DFT results

LAK on r²SCAN geometries gives an O atom (bonded to 3 In; 3.84 Å from the defect) at an O vacancy holding one H (charge +1; as H on metal; the missing O was bonded to 4 In; nearest metals In at 2.0 Å, In at 2.4 Å, In at 2.4 Å, In at 2.9 Å and In at 3.4 Å) in amorphous In-Zn oxide (In:Zn = 5:1) (remark: such values missed their lab check; a learned potential made the glass) a ¹⁷O NMR quadrupolar coupling parameter C_Q of 4.60 MHz. LAK on r²SCAN geometries gives an O atom (bonded to 3 Ga; 3.69 Å from the defect) at an O vacancy holding two H (charge 0; as two H on metals; the missing O was bonded to 1 In, 1 Ga and 1 Zn; nearest metals Zn at 2.1 Å, Ga at 2.2 Å, In at 2.6 Å, Ga at 2.8 Å and Zn at 3.1 Å) in amorphous In-Ga-Zn oxide (In:Ga:Zn = 1:4:1) (remark: such values missed their lab check; a learned potential made the glass) a ¹⁷O NMR quadrupolar coupling parameter C_Q of 3.85 MHz. LAK on r²SCAN geometries gives an O atom (bonded to 3 Zn; to 4 Zn without the defect; 3.88 Å from the defect) at an O vacancy (charge +2; the missing O was bonded to 4 Zn; nearest metals Zn at 1.7 Å, Zn at 2.4 Å, Zn at 2.7 Å, Zn at 2.9 Å and In at 3.1 Å) in a-InZnO (In:Zn = 1:5) (remark: such values missed their lab check; a learned potential made the glass; includes a lasting rearrangement of the glass) a ¹⁷O NMR quadrupolar coupling parameter C_Q of 3.28 MHz. r²SCAN gives an O atom (bonded to 1 In and 2 Ga; to 2 In and 1 Ga without the defect; 3.68 Å from the defect) at interstitial H (charge +1; as a hydroxyl; nearest metals Ga at 2.4 Å, Ga at 2.5 Å, Ga at 2.9 Å, Ga at 2.9 Å and In at 3.4 Å) in non-crystalline In–Ga–Zn oxide with [In]:[Ga]:[Zn] = 2:3:1 (remark: such values missed their lab check; a learned potential made the glass) a ¹⁷O NMR quadrupolar coupling parameter C_Q of -4.47 MHz and a quadrupolar asymmetry of 0.60. LAK on r²SCAN geometries predicts that an O atom (bonded to 2 Ga and 1 Zn; 2.93 Å from the defect) at an O vacancy holding two H (charge +2; as one H on metal and a hydroxyl; the missing O was bonded to 2 Ga and 1 Zn; nearest metals Ga at 1.9 Å, Ga at 1.9 Å, Ga at 3.5 Å, Zn at 3.8 Å and Ga at 3.8 Å) in a-GaZnO (Ga:Zn = 1:1) (remark: such values missed their lab check; a learned potential made the glass; includes a lasting rearrangement of the glass) has a ¹⁷O NMR quadrupolar coupling parameter C_Q of 5.28 MHz. r²SCAN predicts that an O atom (bonded to 3 In; 2.95 Å from the defect) at an O vacancy with one H 2.8 Å away (charge -1; as H on metal; the missing O was bonded to 3 In; the metals nearest to the vacant site are In at 1.4 Å, Zn at 2.0 Å, Zn at 2.4 Å, In at 2.5 Å and Zn at 3.2 Å) in a-InZnO (In:Zn = 2:1) (remark: such values missed their lab check; a learned potential made the glass; the structure isn't a minimum in HSE06; it may ionize in a larger cell; metals trap two of the electrons, and in HSE06 such forms are almost never as stable as charge +1) has a ¹⁷O NMR quadrupolar coupling parameter C_Q of 4.89 MHz and a quadrupolar asymmetry of 0.58. HSE06 on r²SCAN geometries gives an O atom (bonded to 3 Ga; 2.86 Å from the defect) at an O vacancy (charge +2; the missing O was bonded to 2 Ga; nearest metals Ga at 2.2 Å, Ga at 2.7 Å, Ga at 2.9 Å, In at 3.4 Å and In at 3.5 Å) in a-InGaO (In:Ga = 1:2) (remark: such values missed their lab check; a learned potential made the glass) a ¹⁷O NMR quadrupolar coupling parameter C_Q of 6.51 MHz. r²SCAN gives an O atom (bonded to 1 Ga and 3 Zn; to 1 Ga and 2 Zn without the defect; 3.58 Å from the defect) at interstitial H (charge -1; as a hydroxyl; nearest metals Zn at 2.6 Å, Zn at 2.7 Å, In at 3.0 Å, Ga at 3.5 Å and In at 3.8 Å) in InGaZnO4 in a low-density amorphous state at 4.75 g/cm³ (remark: such values missed their lab check; a learned potential made the glass; the structure isn't a minimum in HSE06; metals trap two of the electrons, and in HSE06 such forms are almost never as stable as charge +1; includes a lasting rearrangement of the glass) a ¹⁷O NMR quadrupolar coupling parameter C_Q of -3.41 MHz and a quadrupolar asymmetry of 0.59.